Calculated properties

Q: What does rev-vdW-DF2 give for AlF2(ads) → AlF(ads) + F(ads) on the Ru(0001) surface (remark: this method missed its lab check)?
A: The forward barrier Ea,fwd, referenced to the adsorbed reactant is 0.97 eV.

Q: What does HSE06+rVV10 on r2SCAN+rVV10 geometries give for Mo single atom + V_Se(top) + V_Se(bottom), same column, in free-standing 1H-MoSe2 monolayer (remark: the same calculation in r2SCAN+rVV10 missed its lab check)?
A: The binding energy at the most stable site, relative to the free atom (positive = bound) is 4.03 eV, the energy of the transition state for crossing the sheet, with the free atom as zero is -2.41 eV, the ΔE_min (ref. adatom on pristine sheet) is -3.02 eV and the ETS for penetration vs. adatom on the pristine sheet is -1.40 eV.

Task: estimate the HSE result for H interstitial in amorphous In-Ga-Zn-O (In:Ga:Zn = 3:2:1) (average of all samples) (remark: a learned potential made the glass; not checked against measurements; the RPA puts such levels lower in energy; some of its traps are shallow in r2SCAN, and may ionise in a larger cell).
Answer: energy of the conduction band minimum relative to the (+1/-1) transition level, between each charge state's most favourable site -0.61 eV

Q: What does optB86b-vdW on r2SCAN geometries give for dissolved Co in NbC [Fm-3m] (rich limits set by the pure elements or spontaneous vacancies, ignoring other compounds) (remark: the same calculation in r2SCAN missed its lab check; this route is in doubt)?
A: The Q (V_Nb mechanism, equilibrium, Nb-rich, from the most stable site) is 7.56 eV, the equilibrium Ea for C-vacancy-assisted diffusion from the ground-state site, Nb-rich is 2.37 eV, the equilibrium Ea for Nb-vacancy-assisted diffusion from the ground-state site, C-rich is 7.19 eV and the Q (V_C mechanism, equilibrium, C-rich, from the most stable site) is 2.49 eV.

Q: What does r2SCAN+rVV10 give for the reaction CH3O3S* + H2 → MeSO3H + H* at a full inhibitor layer of methanesulfonic acid (bound by MeSO3H → CH3SO3* + ½ H2; 5.4 per nm²) on clean Cu(111) (1.48 nm² supercell) (remark: this method missed its lab check on layers' densities and losses)?
A: The activation barrier relative to the adsorbed state is 0.62 eV, the ETS relative to the separated reactants is 0.61 eV, the reaction energy with the products still adsorbed, referenced to the separated reactants is -0.34 eV, the energy of the separated products relative to the separated reactants is 0.74 eV and the ΔE_des (gaseous product) is 1.08 eV.

Q: What does rev-vdW-DF2 give for the band of the O-H stretch of OH bonded to Ge and Hf (one mode per cell) at the reacting site after the step O-H* + HfCl4 → O-HfCl3* + HCl on (2×1)-reconstructed Ge(100) surface with each dimer capped by one OH and one H and all OH on the same side of the row (cell area 1.3 nm²) (remark: the product may have lower forms)?
A: The harm. freq. is 3501 cm^-1.

Task: estimate the ωB97M-V/SMD//B3LYP-D4 with no outer waters result for the ligand substitution [Co(C2H3O2)(H2O)5]⁺ + C2H3O2⁻ → [Co(C2H3O2)2(H2O)4] + H2O in aqueous solution (ligand, in any protonation state: acetate) (remark: this method missed its lab check; the method's mean absolute error on like measurements is 8.1 log units).
Answer: log10 of the stability constant at 25 °C 5.0 and standard Gibbs free energy of reaction at 25 °C -28.4 kJ/mol

Q: What does HSE06 ΔSCF on r2SCAN geometries give for a Zn atom (with a share of the trapped electrons; neighbours O at 1.92, 2.04 and 2.10 Å; nearest metal In at 2.52 Å; 4.68 Å from the defect) at an O vacancy holding one H (charge -1; as H on metal; the missing O was bonded to 1 In, 1 Ga and 2 Zn; nearest metals Ga at 1.5 Å, Zn at 1.9 Å, Zn at 2.6 Å, In at 2.7 Å and Ga at 3.6 Å) in In-Ga-Zn oxide (amorphous, 1:3:2 metal atomic ratio) (remark: not checked against measurements; a learned potential made the glass; it may ionize in a larger cell; metals trap two of the electrons, and in HSE06 such forms are almost never as stable as charge +1; without the cell's charged background, about 0.2 eV higher per unit of positive charge)?
A: The Zn 2p core-level shift (CLS) from the mean Zn binding energy in the pristine film is -0.43 eV.